zinc blende gallium arsenide (F4̄3m), In atom occupying a Ga lattice site adjacent to a H interstitial; HSE06; binding energy (positive if they attract) (Fermi level at the valence band's top) -0.03 eV; binding energy (positive if they attract) (Fermi level at mid-gap) -0.03 eV; binding energy (positive if they attract) (Fermi level at the conduction band's bottom) 0.02 eV; binding energy (positive if they attract) (between neutral defects) 0.03 eV
Ni₈Fe (I4/mmm), (301) surface, Ni8Fe termination above Ni8Fe; r2SCAN; moment within spheres of topmost atoms (Ni) 0.83 μB; moment within spheres of topmost atoms (Fe) 3.21 μB
boron nitride (BN) (F4̄3m), C atom occupying a N lattice site adjacent to a Mg atom occupying a B lattice site; HSE06 (remark: shallow levels aren't counted); highest stable charge 1 e; lowest stable charge -2 e
Ni₂CoSc₈ (C2/m), (001) surface, half a layer of Sc termination above ScNi; r2SCAN; work function 3.1 eV
Al₂GaN₃ (Cc), vacancy on the Ga sublattice; r²SCAN with HSE06 band edges; zero phonon line (electron capture at charge -2) 1.26 eV; relaxation energy (electron capture at charge -2) 0.64 eV; mean phonon energy (electron capture at charge -2) 80 meV; lower bound on the Huang Rhys factor (electron capture at charge -2) 8.0; classical barrier to nonradiative capture (electron capture at charge -2) 0.15 eV; emission peak if radiative (electron capture at charge -2) 0.62 eV
4H-SiC (P63mc), interstitial C next to interstitial O; r2SCAN; binding energy (positive if they attract) (C_i(+2) + O_i(0) → C_i–O_i(+2)) 2.80 eV; binding energy (positive if they attract) (C_i(+1) + O_i(0) → C_i–O_i(+1)) 2.66 eV; binding energy (positive if they attract) (C_i(0) + O_i(0) → C_i–O_i(0)) 2.18 eV; binding energy (positive if they attract) (C_i(-1) + O_i(0) → C_i–O_i(-1)) 2.12 eV; binding energy (positive if they attract) (C_i(0) + O_i(-2) → C_i–O_i(-2)) 1.33 eV
ditellurium pentoxide (Te₂O₅) (P2₁), vacancy on the Te sublattice; HSE06 (remark: further charges may be stable); transition level above valence band (-1/-2) 2.33 eV; transition level below conduction band (-1/-2) 0.84 eV
RbK2PdF5 (P4/mbm), (101) surface, ending in F over F, RbPd (out of RbPdF) and F, from the bulk band edges; r2SCAN; electron affinity 3.9 eV
Ge₂ON₂ (Cmc2₁), vacancy on the N sublattice; DD-RSH-CAM (remark: further charges may be stable); transition level above valence band (+3/+1) 1.41 eV; transition level below conduction band (+3/+1) 4.30 eV; transition level above valence band (+1/0) 3.78 eV; transition level below conduction band (+1/0) 1.94 eV; transition level above valence band (0/-1) 3.81 eV; transition level below conduction band (0/-1) 1.91 eV
CaInI4 (C2/m); r²SCAN+rVV10; layer thickness between outermost nuclei 3.60 Å; layer spacing in the crystal 6.95 Å; shortest contact between layers 4.16 Å
molybdenum disulfide (MoS₂) (P6₃/mmc), vacancy on the S sublattice, growth conditions giving the lowest defect formation energy; r²SCAN+rVV10 with HSE06 band edges (remark: The perfect crystal gains by a distortion that a defect or a carrier set off in another calculation, so it is probably unstable at 0 K, and these numbers are for the undistorted form); formation energy with Fermi level in mid gap 1.64 eV
beta-silicon nitride, Cd atom occupying a Si lattice site; DD-RSH-CAM (remark: further charges may be stable); emission width at 300 K (electron capture at charge -1) 0.73 eV
Ba3Sn2 (P43212), (105) surface, ending in BaSn over Ba2Sn; r2SCAN; work function 2.8 eV
chalcopyrite SnBeP₂, vacancy on the Sn sublattice; r²SCAN with HSE06 band edges (remark: further charges may be stable); zero phonon line (electron capture at charge +1) 1.29 eV; relaxation energy (electron capture at charge +1) 0.33 eV; mean phonon energy (electron capture at charge +1) 27 meV; lower bound on the Huang Rhys factor (electron capture at charge +1) 12.4; classical barrier to nonradiative capture (electron capture at charge +1) 0.68 eV; emission peak if radiative (electron capture at charge +1) 0.95 eV
Ba2DySbO6 (Fm-3m), Zr on Dy's site, in the growth that favours it most; r²SCAN with HSE06 band edges; formation energy with Fermi level at valence band top (charge +1) -3.11 eV; formation energy with Fermi level at valence band top (charge -1) 6.07 eV
half-Heusler BiRhZr, (111) surface, Bi termination above Rh; r2SCAN; work function 4.5 eV